At the ωB97M-V/SMD//B3LYP-D4 level, Ge–Si bond cleavage in Ge(SiH3)2F-SiH3 (a cluster model of SiGe) by HF in aqueous solution (associative pathway, 3 additional explicit waters, etchant concentration 1 mol/L) (remark: this method missed its lab check) shows an electronic energy of the reactant complex relative to the isolated reactants of -32.6 kJ mol⁻¹, an electronic energy of the first transition state (Ge–F bond formation with hydrogen transfer) with respect to the isolated reactants of -19.6 kJ mol⁻¹, a ΔE_elec of the intermediate (adduct) vs. separated reactants of -20.5 kJ mol⁻¹, an electronic energy of TS2 (Ge-Si bond cleavage and H transfer) relative to the separated reactants of 111.9 kJ mol⁻¹ and an electronic energy of the post-reactive complex measured from the reactants at infinite separation of -50.8 kJ mol⁻¹.